formula	case	functional	remark	result
Lu,Ta co-doped antipolar orthorhombic Pbca HfO2 with 12.5% Lu and 12.5% Ta on the cation sites	stress-free, Hf24Lu4Ta4O64 SQS supercell, one configuration	r2SCAN+rVV10	-	CN_eff(Lu) 6.8; average bond distance of Lu to its bonded neighbors 2.222 Å; CN_eff(Hf) 6.8; average bond distance of Hf to its bonded neighbors 2.134 Å; CN_eff(Ta) 6.7; average bond distance of Ta to its bonded neighbors 2.047 Å
P42/nmc tetragonal Hf0.5Zr0.5O2, Lu on 6.25% of cation sites, compensating O vacancies on 1.56% of O sites	polar-phase (111) in-plane lattice, ε_∥ = 0%, this phase in its lowest-energy epitaxial orientation, single quasirandom Hf15Zr15Lu2O63 supercell	r2SCAN+rVV10	-	CN_eff(Lu) 7.5; average bond distance of Lu to its bonded neighbors 2.280 Å; CN_eff(Hf) 6.6; average bond distance of Hf to its bonded neighbors 2.137 Å; CN_eff(Zr) 6.8; average bond distance of Zr to its bonded neighbors 2.159 Å
(Lu, Nb) co-doped monoclinic ZrO2 (P21/c) with 3.12% Lu and 3.12% Nb on the cation sites	stress-free, Zr30LuNbO64 SQS supercell, one configuration	r2SCAN+rVV10	-	CN_eff(Lu) 6.8; average bond distance of Lu to its bonded neighbors 2.223 Å; CN_eff(Zr) 6.7; average bond distance of Zr to its bonded neighbors 2.142 Å; CN_eff(Nb) 6.4; average bond distance of Nb to its bonded neighbors 2.043 Å
monoclinic (P21/c) Hf0.5Zr0.5O2 with Lu on 18.8% of the cation sites and compensating vacancies on 4.69% of the O sites	stress-free, one quasi-random Hf13Zr13Lu6O61 cell	r2SCAN+rVV10	the monoclinic phase is strongly distorted	CN_eff(Lu) 6.5; average bond distance of Lu to its bonded neighbors 2.234 Å; CN_eff(Hf) 6.4; average bond distance of Hf to its bonded neighbors 2.113 Å; CN_eff(Zr) 6.4; average bond distance of Zr to its bonded neighbors 2.132 Å
Pca2₁ Hf0.5Zr0.5O2 with 12.5% Lu on cation sites, compensated by vacancies on 3.12% of O sites	stress-free, Hf14Zr14Lu4O62 SQS supercell, one configuration	r2SCAN+rVV10	-	CN_eff(Lu) 6.7; average bond distance of Lu to its bonded neighbors 2.249 Å; CN_eff(Hf) 6.5; average bond distance of Hf to its bonded neighbors 2.120 Å; CN_eff(Zr) 6.6; average bond distance of Zr to its bonded neighbors 2.142 Å
Lu,Ta co-doped antipolar orthorhombic Pbca Hf0.5Zr0.5O2 with 12.5% Lu and 12.5% Ta on the cation sites	stress-free, Hf12Zr12Lu4Ta4O64 SQS supercell, one configuration	r2SCAN+rVV10	-	CN_eff(Lu) 6.8; average bond distance of Lu to its bonded neighbors 2.225 Å; CN_eff(Hf) 6.8; average bond distance of Hf to its bonded neighbors 2.136 Å; CN_eff(Zr) 6.8; average bond distance of Zr to its bonded neighbors 2.146 Å
lutetium-doped HfO2, antipolar orthorhombic phase (Pbca), 6.25% of cation sites doped, 1.56% of oxygen sites vacant as compensation	stress-free, Hf30Lu2O63 SQS supercell, one configuration	r2SCAN+rVV10	-	CN_eff(Lu) 6.4; average bond distance of Lu to its bonded neighbors 2.214 Å; CN_eff(Hf) 6.8; average bond distance of Hf to its bonded neighbors 2.131 Å; CN_eff(O) 3.4; average bond distance of O to its bonded neighbors 2.133 Å
perovskite LaLuO3	(001) film at +3% biaxial strain, space group P21/m	r2SCAN+rVV10	not checked against measurements	CN_eff(Lu) 5.9; greatest distance of any Lu atom from its ideal site 0.00 Å; greatest distance of any O atom from its ideal site 0.74 Å
HfO2 with the monoclinic P21/c structure, Lu acceptors on 12.5% of the cation sublattice, O-site vacancies (3.12%) providing charge compensation	stress-free, Hf28Lu4O62 SQS supercell, one configuration	r2SCAN+rVV10	-	CN_eff(Lu) 6.5; average bond distance of Lu to its bonded neighbors 2.219 Å; CN_eff(Hf) 6.5; average bond distance of Hf to its bonded neighbors 2.119 Å; CN_eff(O) 3.4; average bond distance of O to its bonded neighbors 2.129 Å